DFT results

We ran revPBE on LaFe2Si2 (space group I4/mmm) (on the lattice of LaRu2Si2) and found that its electronic density of states near the Fermi level (within about 0.2 eV) is 0.654 states/eV per atom.
When trigonal Ga2Hg2SSe3 (space group #156) is calculated with DFT-LDA, the electronic density of states near the Fermi level (within about 0.2 eV) is 0.424 states/eV per atom.
We ran GFN1-xTB (tight binding) on trigonal WNbSSe3 (space group #156) (ε_biax = -3% in the (0001) plane) and found that its electronic density of states near the Fermi level (within about 0.2 eV) is 0.823 states/eV per atom, its elastic strain energy is 14.38 meV atom⁻¹ and its mean in-plane normal stress in the tension-positive convention is -4.133 GPa.
We ran DFT (PBE) on Pd5CoSi2Ge (space group Pm) and found that its electronic density of states near the Fermi level (within about 0.2 eV) is 0.458 states/eV per atom.
We ran r2SCAN meta-GGA on SnMoTe4 (space group P2/m) and found that its electronic density of states near the Fermi level (within about 0.2 eV) is 0.595 states/eV per atom.
When rhombohedral VTiN2 (space group #166) is calculated with r2SCAN meta-GGA, the electronic density of states near the Fermi level (within about 0.2 eV) is 0.537 states/eV per atom and the avg. Fermi velocity vF is 4.697 10⁵ m/s.
We ran r2SCAN meta-GGA on tetragonal Pb4CsAs3 (space group #123) and found that its electronic density of states near the Fermi level (within about 0.2 eV) is 0.269 states/eV per atom.
When CdHgSTe (space group P4/mmm) is calculated with DFT (PBEsol), the electronic density of states near the Fermi level (within about 0.2 eV) is 0.301 states/eV per atom, the G_VRH is 24.94 GPa, the VRH-averaged elastic modulus E is 66.62 GPa, the C11 is 102.2 GPa, the C12 is 60.34 GPa and the C13 is 47.73 GPa.
When monoclinic GeSi3C6 (space group #8) (ε_biax = -1% in the (001) plane) is calculated with AM05, the electronic density of states near the Fermi level (within about 0.2 eV) is 0.166 states/eV per atom.
We ran DFT-LDA on hexagonal FeCrB4 (space group #187) (+2% [1-100] uniaxial strain) and found that its electronic density of states near the Fermi level (within about 0.2 eV) is 0.477 states/eV per atom.
We ran r2SCAN meta-GGA on CsCl-type PdMg (space group #221) (+2% [001] uniaxial strain) and found that its electronic density of states near the Fermi level (within about 0.2 eV) is 0.393 states/eV per atom, its avg. Fermi velocity vF is 6.486 10⁵ m/s and its uniaxial stress (tension positive) is -1.685 GPa.
When rhombohedral Ga3In2Sb5 (space group #160) is calculated with DFT-LDA (remark: doubtful), the electronic density of states near the Fermi level (within about 0.2 eV) is 0.032 states/eV per atom.
We ran DFT (PBEsol) on tetragonal NbZrSr2O6 (space group #87) (ε_biax = +1.2% in the (100) plane) and found that its electronic density of states near the Fermi level (within about 0.2 eV) is 0.247 states/eV per atom.
When rhombohedral NiSn3Te4 (space group #160) is calculated with DFT-LDA, the electronic density of states near the Fermi level (within about 0.2 eV) is 0.552 states/eV per atom.
When L21 AlFe2Cr is calculated with DFT-LDA, the electronic density of states near the Fermi level (within about 0.2 eV) is 1.388 states/eV per atom, the avg. Fermi velocity vF is 1.331 10⁵ m/s and the maximum site-projected spin moment is 0.000 μB.
We ran DFT (PBE) on orthorhombic MoW2Si6 (space group #69) (+1.5% [001] uniaxial strain) and found that its electronic density of states near the Fermi level (within about 0.2 eV) is 0.082 states/eV per atom.